RPBE run on MnRh2ZnSb (space group P4/nmm), (001) surface (remark: relaxed again to a volume 9% larger than its try's) finished: adsorption energy of O by RPBE = 0.91 eV, adsorption energy of CO by RPBE = -0.72 eV, adsorption energy of O less that of CO by RPBE = 1.63 eV
RPBE run on Ni30OsSi9 (space group C2/m), (211) slab finished: adsorption energy of O by RPBE = 0.05 eV, adsorption energy of N by RPBE = -0.28 eV, adsorption energy of N less that of O by RPBE = -0.33 eV
RPBE run on CsRh3O6 (space group P-4), (110) slab finished: adsorption energy of O by RPBE = 1.98 eV
RPBE run on Au3Al8 (space group Cmmm), (010) slab, slab: large finished: adsorption energy of O by RPBE = -2.19 eV
RPBE run on MgPt5Si (space group P4/mmm), (112) slab finished: adsorption energy of O by RPBE = 0.56 eV, adsorption energy of CO by RPBE = -1.68 eV, adsorption energy of O less that of CO by RPBE = 2.23 eV
RPBE run on OsIr2 (space group P3_112), (0001) slab finished: adsorption energy of O by RPBE = 0.58 eV, adsorption energy of N by RPBE = -0.26 eV, adsorption energy of N less that of O by RPBE = -0.84 eV
RPBE run on Au2Al3Pb (space group P-3m1), (0001) slab finished: adsorption energy of O by RPBE = 0.96 eV
RPBE run on Hf4Sn2N3 (space group P-3m1), (0001) slab finished: adsorption energy of O by RPBE = 0.97 eV, adsorption energy of H2O by RPBE = -0.05 eV, adsorption energy of O less that of H2O by RPBE = 1.02 eV